First-principles data

ωB97M-V//ωB97X-D3(BJ) predicts that the gas-phase dissociation Zr(iPr)(OMe)3⁻ → Zr(iPr)(OMe)2 + OCH3⁻ (remark: not checked against measurements; the ion is at best metastable) has a dissociation energy (T = 0 K) of 3.14 eV.

ωB97M-V//ωB97X-D3(BJ) gives H loss from IrH3⁺ to give IrH2⁺ in the gas phase (remark: not checked against measurements) a dissociation energy (T = 0 K) of 3.01 eV.

ωB97M-V//ωB97X-D3(BJ) gives H loss from TiHCl⁺ to give TiCl⁺ in the gas phase (remark: not checked against measurements) a dissociation energy (T = 0 K) of 1.95 eV.

ωB97M-V//ωB97X-D3(BJ) gives the gas-phase dissociation Se(OMe)⁺ → Se + OCH3⁺ (rearranged) (remark: not checked against measurements) a dissociation energy (T = 0 K) of 0.77 eV.

ωB97M-V//ωB97X-D3(BJ) gives the gas-phase dissociation Ge(SiMe3)Cl3⁻ → GeCl3⁻ + SiMe3 (remark: not checked against measurements) a dissociation energy (T = 0 K) of 0.77 eV.

ωB97M-V//ωB97X-D3(BJ) predicts that loss of NH2⁺ from gaseous GeCl(NH2)2⁺ to leave neutral GeCl(NH2) (remark: not checked against measurements) has a dissociation energy (T = 0 K) of 5.67 eV.

ωB97M-V//ωB97X-D3(BJ) gives the gas-phase dissociation HfMe⁺ → Hf⁺ + CH3 (remark: not checked against measurements; spin-contaminated; an atom's spin-orbit lowering may be too small) a dissociation energy (T = 0 K) of 3.06 eV.

ωB97M-V//ωB97X-D3(BJ) gives S loss from WSCl2⁺ to give WCl2⁺ in the gas phase (remark: not checked against measurements) a dissociation energy (T = 0 K) of 5.13 eV.

ωB97M-V//ωB97X-D3(BJ) predicts that gas-phase bond cleavage in TeOF⁻ yielding TeO + F⁻ (remark: not checked against measurements) has a dissociation energy (T = 0 K) of 2.34 eV.

ωB97M-V//ωB97X-D3(BJ) predicts that F⁺ elimination from IrF3⁺ in vacuum to yield IrF2 (remark: not checked against measurements; a ground state's spin is unsure) has a dissociation energy (T = 0 K) of 9.58 eV.

ωB97M-V//ωB97X-D3(BJ) predicts that F⁺ elimination from SbFCl2⁺ in vacuum to yield SbCl2 (remark: not checked against measurements) has a dissociation energy (T = 0 K) of 11.29 eV.

ωB97M-V//ωB97X-D3(BJ) gives F loss from ZnF(OH)⁺ to give Zn(OH)⁺ in the gas phase (remark: not checked against measurements) a dissociation energy (T = 0 K) of 2.53 eV.